Computed values

amorphous InGaZnO4 cooled from the melt at 270 K/ps, In atom (neighbours O at 2.10, 2.16, 2.22, 2.23, 2.24 and 2.27 Å; nearest metal Zn at 3.09 Å; 5.0 Å from the defect) at an O vacancy (charge +1; the missing O was bonded to 2 In, 1 Ga and 1 Zn; nearest metals Ga at 1.9 Å, Zn at 2.0 Å, In at 2.2 Å, In at 2.3 Å and In at 3.7 Å)
functional: r²SCAN
remark: a learned potential made the glass; it may ionize in a larger cell; this form is never the stable one in HSE06
s contribution to the local spin moment in the PAW sphere: 0.008 electrons
spin-up minus spin-down p occupancy of the atom's PAW sphere: 0.003 electrons
on-site d spin population (PAW sphere): 0.001 electrons